[r2SCAN meta-GGA] ordered InSe0.5S0.5 (space group Pmn21): r2SCAN-calculated ε_inf = 9.35
[r2SCAN meta-GGA] AlAc3O6 (space group Cmc21): r2SCAN-calculated ε_inf = 3.70
[r2SCAN meta-GGA] Sr2C3 (space group C2/m): r2SCAN-calculated ε_inf = 6.84
[r2SCAN meta-GGA] ordered NaSe0.5S0.5 (space group P-3m1): r2SCAN-calculated ε_inf = 4.40
[r2SCAN meta-GGA] AlMg2Ca2LiN4 (space group P21/c): r2SCAN-calculated ε_inf = 4.99
[r2SCAN meta-GGA] Li2Te (space group Pnma): r2SCAN-calculated ε_inf = 5.37
[r2SCAN meta-GGA] Cd2HgF6 (space group P-6): r2SCAN-calculated ε_inf = 3.20
[r2SCAN meta-GGA] Cu2LiPS4 (space group Pmn21): r2SCAN-calculated ε_inf = 6.71
[r2SCAN meta-GGA] AsSeS (space group C2): r2SCAN-calculated ε_inf = 7.66
[r2SCAN meta-GGA] AlLiC (space group R-3m): r2SCAN-calculated ε_inf = 6.47
[r2SCAN meta-GGA] GaYSe2 (space group R-3m): r2SCAN-calculated ε_inf = 8.65
[r2SCAN meta-GGA] TaCu2AgS4 (space group P-42m): r2SCAN-calculated ε_inf = 5.30
[r2SCAN meta-GGA] TiZr2Pb3O12 (space group P2/c): r2SCAN-calculated ε_inf = 6.06
[r2SCAN meta-GGA] Al3CuPN5 (space group P-421m): r2SCAN-calculated ε_inf = 4.94
[r2SCAN meta-GGA] ZnTeO3 (space group Pnma): r2SCAN-calculated ε_inf = 5.04
[r2SCAN meta-GGA] InAlF4 (space group Cc): r2SCAN-calculated ε_inf = 3.30